{"formula": "ordered In0.8Al0.2As0.6Sb0.4", "sg": "R3m", "case": "-0.75% (0001) biaxial strain", "xc": "r2SCAN", "lattice constant a [Å]": 4.351, "lattice constant c [Å]": 54.21, "density [g/cm³]": 5.351, "mean distance to the nearest neighbour [Å]": 2.648, "shortest distance from As to its first shell of neighbours [Å]": 2.601, "longest distance from As to its first shell of neighbours [Å]": 2.659}